[optB88-vdW//rev-vdW-DF2] an adlayer of CN on N/Ti-terminated TiN(100), 1.07 nm² cell (remark: not checked against measurements): mean formation energy per adsorbate (0.9 per nm², against CH4(g), NH3(g) and H2(g)) = 2.10 eV, mean formation energy per adsorbate (1.9 per nm², against CH4(g), NH3(g) and H2(g)) = 2.18 eV, mean formation energy per adsorbate (2.8 per nm², against CH4(g), NH3(g) and H2(g)) = 2.26 eV, mean formation energy per adsorbate (3.7 per nm², against CH4(g), NH3(g) and H2(g)) = 2.33 eV, mean formation energy per adsorbate (4.7 per nm², against CH4(g), NH3(g) and H2(g)) = 2.40 eV, mean formation energy per adsorbate (5.6 per nm², against CH4(g), NH3(g) and H2(g)) = 2.46 eV